- BaZnH2O2At2 (Cm): HSE06 density 5.586 g/cm³, mean distance to the nearest neighbour 1.755 Å, lattice constant a 13.34 Å, lattice constant b 4.482 Å, lattice constant c 6.955 Å, β of the conventional cell 110.1 °
- Ta3C2S (P63/mmc): PBEsol density 13.48 g/cm³, mean distance to the nearest neighbour 2.258 Å, lattice constant a 3.151 Å, lattice constant c 17.16 Å, mean distance from the C site to its 6 nearest neighbours 2.209 Å
- K2HfBr6 (C2/m): r2SCAN density 4.051 g/cm³, mean distance to the nearest neighbour 2.772 Å, lattice constant a 12.95 Å, lattice constant b 7.499 Å, lattice constant c 7.652 Å, β of the conventional cell 125.7 °
- Ti2TaSi3 (P2/m): PBEsol density 6.904 g/cm³, mean distance to the nearest neighbour 2.679 Å, lattice constant a 4.683 Å, lattice constant b 2.775 Å, lattice constant c 6.685 Å, β of the conventional cell 92.20 °
- Sr2PdCu (R3m): PBEsol density 4.614 g/cm³, mean distance to the nearest neighbour 2.830 Å, lattice constant a 4.340 Å, lattice constant c 22.85 Å, mean distance from the Pd site to its 3 nearest neighbours 2.506 Å
- RhAuAg4 (Pmmm): PBEsol density 12.53 g/cm³, mean distance to the nearest neighbour 2.776 Å, lattice constant a 2.784 Å, lattice constant b 4.050 Å, lattice constant c 8.594 Å, mean distance from the Au site to its 12 nearest neighbours 2.858 Å
- SrLaCu (Cmcm): r2SCAN density 4.583 g/cm³, mean distance to the nearest neighbour 3.098 Å, lattice constant a 4.001 Å, lattice constant b 23.65 Å, lattice constant c 4.442 Å, mean distance from the Sr site to its first shell of neighbours 3.613 Å
- InZrTe (P4/nmm): r2SCAN density 6.112 g/cm³, mean distance to the nearest neighbour 3.089 Å, lattice constant a 4.370 Å, lattice constant c 9.492 Å, mean distance from the In site to its 5 nearest neighbours 3.378 Å
- NiGa2Al6 (P-62m): r2SCAN density 4.210 g/cm³, mean distance to the nearest neighbour 2.487 Å, lattice constant a 6.697 Å, lattice constant c 3.655 Å, mean distance from the Ni site to its 9 nearest neighbours 2.459 Å
- TiMo2GaC2 (P6_3/mmc): r2SCAN density 7.676 g/cm³, mean distance to the nearest neighbour 2.228 Å, lattice constant a 2.995 Å, lattice constant c 18.57 Å, mean distance from the Ga site to its 12 nearest neighbours 2.875 Å
- W2NiAl3 (R-3m): r2SCAN density 10.32 g/cm³, mean distance to the nearest neighbour 2.503 Å, lattice constant a 4.990 Å, lattice constant c 11.36 Å, mean distance from the W site to its 16 nearest neighbours 2.889 Å
- Hf5Cu (P4/mmm): r2SCAN density 12.93 g/cm³, mean distance to the nearest neighbour 2.973 Å, lattice constant a 3.154 Å, lattice constant c 12.34 Å, mean distance from the Cu site to its 12 nearest neighbours 2.932 Å
- LiPbN (P6_3mc): r2SCAN density 7.372 g/cm³, mean distance to the nearest neighbour 2.217 Å, lattice constant a 3.387 Å, lattice constant c 10.34 Å, mean distance from the Pb site to its 3 nearest neighbours 2.346 Å
- Ba2SrZr3O9 (P63/mmc): HSE06 density 5.701 g/cm³, mean distance to the nearest neighbour 2.216 Å, lattice constant a 5.969 Å, lattice constant c 14.72 Å, mean distance from Ba to its 9 nearest neighbours 2.927 Å, mean distance from Sr to its 9 nearest neighbours 2.965 Å
- Cd3SSe2 (C2/m): r2SCAN density 6.596 g/cm³, mean distance to the nearest neighbour 2.733 Å, lattice constant a 20.64 Å, lattice constant b 3.969 Å, lattice constant c 6.871 Å, β of the conventional cell 109.4 °
- Zr2TiAu (P4/mmm): r2SCAN density 8.853 g/cm³, mean distance to the nearest neighbour 3.000 Å, lattice constant a 3.151 Å, lattice constant c 8.074 Å, mean distance from the Au site to its 12 nearest neighbours 3.046 Å